According to HSE06, AuBrF6 (P2_1) has an ε∞ of 2.65, a refractive index of 1.63, a n_max − n_min of 0.318, a below-gap reflectance of 0.057 and an electronic part of the polarisability (αel) of 10.3 Å³ per formula unit. According to HSE06, Er(SeO3)F (P21/c) has an ε∞ of 3.27, a refractive index of 1.81, a n_max − n_min of 0.150, a below-gap reflectance of 0.083 and an electronic part of the polarisability (αel) of 8.07 Å³ per formula unit. At the HSE06 level, BaNiRuO6 (C2) shows an ε∞ of 6.51, a refractive index of 2.55, a n_max − n_min of 0.941, a below-gap reflectance of 0.191 and an electronic part of the polarisability (αel) of 19.7 Å³ per formula unit. According to r2SCAN and HSE06, KNp(SO4)2 (P-1) has an ε∞ of 2.81, a lattice contribution to the static dielectric constant of 5.75, a refractive index of 1.68, a n_max − n_min of 0.070, a below-gap reflectance of 0.064 and an electronic part of the polarisability (αel) of 14.3 Å³ per formula unit.